First-principles data

Formula & Space group & System & Theory & Remark & Surface energy [J/m2] \\
\hline
HfZrO4 & Pc & (010) surface, 10.1 Å film & GGA-PBEsol & - & 1.88 \\
Ca$_{2}$CuO$_{3}$ (dicalcium cuprate) & Immm & (001) facet, 12.0 Å thin film & LDA+U & doubtful: it includes the strain energy of another functional's geometry & 1.03 \\